When WS3 in P4/mbm is calculated with DFT (PBEsol), the average volume per atom is 31.5 A^3/atom. When Sr2TiMnO6 in P4/mmm (+2% uniaxial strain along [100]) is calculated with PET-OMat-S (machine-learned potential) (remark: not the ground state), the average volume per atom is 12.1 A^3/atom.